A thin (110)-oriented layer of Co2 Pt1 (roughly 7 Å in thickness, corresponding to a {100} face of the cubic parent) was studied in BEEF-vdW, where its density of states within about 0.2 eV of the Fermi level equals 1.197 states/eV per atom, its spin polarisation near the Fermi level equals -67.28 % and its largest spin moment on one atom equals 1.929 μB.
Pd4 Pt1 Rh1(001) surface (space group C2/m, No. 12) (8.4 Å thick) was studied in r2SCAN+SOC, where its density of states within about 0.2 eV of the Fermi level equals 1.996 states/eV per atom.
The (110) surface of Ba3SrCa2 (space group P4/mmm) (6.6 Å film) was studied in WC, where its density of states within about 0.2 eV of the Fermi level equals 1.056 states/eV per atom.
Within vdW-DF-cx, Rb2CrCl4 (space group I4/mmm) is found to have a density of states within about 0.2 eV of the Fermi level of 0.131 states/eV per atom, a spin polarisation near the Fermi level of 100 % and a largest spin moment on one atom of 3.657 μB. In experiments on it, the ordered moment is 3.8 μB (K2NiF4 type, for Cr, 4.3 K, neutron scattering).
The (11-20) surface of TiWN2 (space group P3m1) (4.6 Å film) was studied in DFT (PBEsol), where its density of states within about 0.2 eV of the Fermi level equals 0.457 states/eV per atom.
Cu1 Se1 Y2(100) surface (space group Cmcm, No. 63) (15.4 Å thick) was studied in DFT (PBEsol), where its density of states within about 0.2 eV of the Fermi level equals 0.787 states/eV per atom.
Nb3 Rh7(100) surface (space group C2/m, No. 12) (6.9 Å thick) was studied in hybrid DFT (HSE06), where its density of states within about 0.2 eV of the Fermi level equals 0.530 states/eV per atom.
Co1 Fe5(11-20) surface (space group P-3m1, No. 164) (4.0 Å thick) was studied in DFT (PBEsol), where its density of states within about 0.2 eV of the Fermi level equals 0.996 states/eV per atom, its spin polarisation near the Fermi level equals -52.53 % and its largest spin moment on one atom equals 2.659 μB.
Ba1 Co2 Ga5(010) surface (space group Immm, No. 71) (13.7 Å thick) was studied in DFT (r2SCAN), where its density of states within about 0.2 eV of the Fermi level equals 0.505 states/eV per atom.
Within HISS, the (110) surface of AgTeSe4 (space group P2/c) (7.9 Å film) is found to have a density of states within about 0.2 eV of the Fermi level of 0.285 states/eV per atom.
Within DFT (PBEsol), Ni5 Si1(10-10) surface (space group P-62m, No. 189) (14.7 Å thick) is found to have a density of states within about 0.2 eV of the Fermi level of 1.550 states/eV per atom.
Within hybrid DFT (HSE06), Co2 Sc2 Si1(010) surface (space group C2/c, No. 15) (10.0 Å thick) is found to have a density of states within about 0.2 eV of the Fermi level of 0.512 states/eV per atom.
The (100) surface of Sr2MnO3Cl (space group P4/nmm) (3.9 Å film) was studied in DFT (PBEsol), where its density of states within about 0.2 eV of the Fermi level equals 0.235 states/eV per atom and its spin polarisation near the Fermi level equals 100 %.
TaMn2B4 (space group Immm) was studied in DFT (PBEsol), where its density of states within about 0.2 eV of the Fermi level equals 0.354 states/eV per atom, its spin polarisation near the Fermi level equals -16.66 % and its largest spin moment on one atom equals 1.825 μB.
Ag3 Ga1 Sr1(100) surface (space group I4mm, No. 107) (7.0 Å thick) was studied in optB88-vdW, where its density of states within about 0.2 eV of the Fermi level equals 0.535 states/eV per atom.
C1 La4 Se3(110) surface (space group P2/c, No. 13) (10.7 Å thick) was studied in hybrid DFT (HSE06), where its density of states within about 0.2 eV of the Fermi level equals 0.303 states/eV per atom.
Au1 Ga2 La1 Pt1 (space group P4/nmm, No. 129) was studied in DFT (r2SCAN) (remark: doubtful), where its density of states within about 0.2 eV of the Fermi level equals 0.504 states/eV per atom.
Al3 Nb1 Rh2(110) surface (space group P4/mmm, No. 123) (4.2 Å thick) was studied in hybrid DFT (HSE06), where its density of states within about 0.2 eV of the Fermi level equals 0.372 states/eV per atom.
Ca1 Sr5 Zn6(010) surface (space group Cmmm, No. 65) (8.0 Å thick) was studied in HISS, where its density of states within about 0.2 eV of the Fermi level equals 0.743 states/eV per atom.
Ge1 La1 Rh1(110) surface (space group I4_1md, No. 109) (6.1 Å thick) was studied in r2SCAN+SOC, where its density of states within about 0.2 eV of the Fermi level equals 0.752 states/eV per atom.
Within SG4, Ge3 Ti2 Zn1(010) surface (space group Amm2, No. 38) (3.7 Å thick) is found to have a density of states within about 0.2 eV of the Fermi level of 0.928 states/eV per atom.
The (100) surface of ZrPt2Si2 (space group P4/nmm) (5.8 Å film) was studied in r2SCAN+SOC, where its density of states within about 0.2 eV of the Fermi level equals 0.592 states/eV per atom.
Within r2SCAN+rVV10, the (0001) surface of Ba3MnN3 (space group P63/m) (10.9 Å film) is found to have a density of states within about 0.2 eV of the Fermi level of 0.409 states/eV per atom, a spin polarisation near the Fermi level of 99.35 % and a largest spin moment on one atom of 1.306 μB.
Within DFT (LDA), Ni3 Sb1 Sn2(110) surface (space group Cmcm, No. 63) (11.8 Å thick) is found to have a density of states within about 0.2 eV of the Fermi level of 0.594 states/eV per atom.